Simulation summary

crystal & space group & method & result & lab value \\
\hline
KCdInCl4 & P21/m & r²SCAN+rVV10 & calculated least direct gap 3.54 eV & - \\
CuF$_6$Sr$_2$ & #64 & hybrid DFT (HSE06) & calculated least direct gap 5.94 eV & - \\
F$_7$Hg$_3$Tl & #12 & hybrid DFT (HSE06) & calculated least direct gap 3.38 eV; calculated band gap with spin-orbit coupling 3.10 eV; calculated least direct gap with spin-orbit coupling 3.36 eV & - \\
F$_6$HgK$_2$ & #164 & hybrid DFT (HSE06) & calculated least direct gap 2.47 eV; calculated band gap with spin-orbit coupling 2.34 eV & - \\
Np$_2$O$_6$Y & #164 & hybrid DFT (HSE06) & calculated least direct gap 0.72 eV & - \\
ordered CsSr$_{0.5}$Ca$_{0.5}$As & #115 & hybrid DFT (HSE06) & calculated least direct gap 2.12 eV; calculated band gap with spin-orbit coupling 1.93 eV & - \\
Fe$_2$O$_7$Zn$_3$ & #36 & hybrid DFT (HSE06) & calculated least direct gap 1.60 eV & - \\
trigonal GST-225 & - & hybrid DFT (HSE06) & calculated least direct gap 0.57 eV; calculated band gap with spin-orbit coupling 0.22 eV; calculated least direct gap with spin-orbit coupling 0.22 eV & optical gap = 0.5 eV (hexagonal) \\
GdLu$_7$O$_{12}$ & #24 & hybrid DFT (HSE06) & calculated least direct gap 5.25 eV & - \\
CaCuF$_6$Na$_2$ & #14 & r²SCAN+U & calculated least direct gap 3.07 eV & - \\
ordered Rb$_{0.5}$K$_{0.5}$OH & #87 & DFT (r2SCAN) & calculated least direct gap 4.77 eV & - \\
Br$_6$InPa & #12 & hybrid DFT (HSE06) & calculated least direct gap 2.45 eV; calculated band gap with spin-orbit coupling 2.23 eV; calculated least direct gap with spin-orbit coupling 2.30 eV & - \\